First-principles data

1. Zn₂InSb₂ (I4/mmm): DFT-HSE06 (remark: doubtful: it includes the strain energy of another functional's geometry) energy relative to the P-3m1 structure 72.12 meV/atom
2. Cu₃In₂ (C2/m): BEEF-vdW (remark: doubtful: it includes the strain energy of another functional's geometry) energy relative to the P-3m1 structure 32.11 meV/atom
3. MoCoGaC (P6̄m2): HISS energy relative to the P-3m1 structure 37.07 meV/atom
4. CdI2-type NiO₂, C2/m starting geometry: PBE0 (remark: doubtful: it includes the strain energy of another functional's geometry) energy relative to the P-3m1 structure 0.17 meV/atom
5. Sc2CI2 (R-3m), started as R-3m: DFT (LDA) energy relative to the P-3m1 structure 0.89 meV/atom
6. Ge₃Sn₄ (C2/m): DFT-PBEsol energy relative to the P-3m1 structure 11.02 meV/atom
7. Sn₃Se₂Te (P3̄m1), P3m1 starting geometry: r²SCAN+rVV10 energy relative to the P-3m1 structure 0.00 meV/atom
8. MgIr₂Sn₂ (P4/nmm): WC (remark: doubtful: it includes the strain energy of another functional's geometry) energy relative to the P-3m1 structure 195.1 meV/atom
9. Mg2Cu (P4/mmm): EAM (force field) energy relative to the P-3m1 structure 299.3 meV/atom
10. TiCuB (Cmcm): RPA@r²SCAN energy relative to the P-3m1 structure -163.9 meV/atom
11. SrAg₂Te₂ (C2/c): DFT (LDA) (remark: doubtful: it includes the strain energy of another functional's geometry) energy relative to the P-3m1 structure 86.20 meV/atom
12. ZnAs₂ (Pa3̄): DFT (LDA) (remark: doubtful) energy relative to the P-3m1 structure 29.98 meV/atom
13. Ti6In2O (Fm-3m): DFT-PBEsol energy relative to the P-3m1 structure 11.36 meV/atom
14. HfPdNiAl (P6₃mc): RPA@r²SCAN energy relative to the P-3m1 structure 13.00 meV/atom